1. monoclinic ZrO2 (P21/c), Al on Zr's site next to Cl on O's site, charge -1, spin 1/2, on the O site with 3 Zr at a mean 2.09 Å, about C1 symmetry, nucleus: Zr with 7 O at 2.07 to 2.27 Å, 3.19 Å from the atom with the most spin: DD-PBE0 on HSE06 geometries (remark: not checked against measurements) quadrupole interaction constant eQV_zz/h for zirconium-91 -12.5 MHz